First-principles data

Task: estimate the PBEsol result for Mn4ScN5 (Immm).
Answer: largest atomic moment 2.77 μB, magnetisation 0.00 T, size of the spin polarisation at Fermi level 0.00 % and lead of parallel spins over the best other order -24 meV per magnetic atom

Task: estimate the r2SCAN result for Ti2W3N5 (Cm).
Answer: bulk modulus 362 GPa

Task: estimate the r2SCAN result for CuAuO2 (R-3m).
Answer: bulk modulus 171 GPa

Task: estimate the r2SCAN result for the (100) FeRuIrGe surface (P2_1/m).
Answer: surface energy 1.8 J/m²